First-principles data

[HSEsol] ZrRuCoAl in F-43m, No. 216 (remark: doubtful): calculated band gap = 0.63 eV
[DFT-r2SCAN] ScBi3Ru2O9 in C2/m, at 15 GPa: calculated band gap = 0.00 eV
[N12-SX] tetraiodomethane in I-42m, No. 121: calculated band gap = 1.95 eV
[r2SCAN+D3(BJ)] C10H14O4Pt in P-1, No. 2: calculated band gap = 2.61 eV
[DFT-r2SCAN] ScWO4 in I41/a, No. 88: calculated band gap = 0.00 eV
[DFT-HSE06] KSrP in P4/nmm, No. 129: calculated band gap = 1.71 eV
[HSE06+D3] CH6F6N3Sb in R-3m: calculated band gap = 4.66 eV
[r2SCAN+D3(BJ)] Cu3Al2GaSe6 in C2, No. 5, constrained to the Cu3Al2InSe6 lattice (remark: doubtful: the cells may differ in a second way, such as a distortion that only some of them made, so their differences needn't come from the stated change): calculated band gap = 1.01 eV
[DFT-PBEsol] cubic strontium hafnium oxide: calculated band gap = 3.69 eV; vs expt.: band gap = 6.1 eV (cubic perovskite)
[DFT-PBEsol] BeSnPAs in Cc: calculated band gap = 0.61 eV
[DFT-HSE06] L12 TiPd3 in Pm-3m, -2.4% biaxial strain in the (111) plane: calculated band gap = 0.00 eV
[DFT-HSE06] zinc telluride in P6422, No. 181, ε_biax = -2.4% in the (11-20) plane: calculated band gap = 1.23 eV; vs expt.: unstrained ZnTe (F-43m): band gap = 2.26 eV (298 K)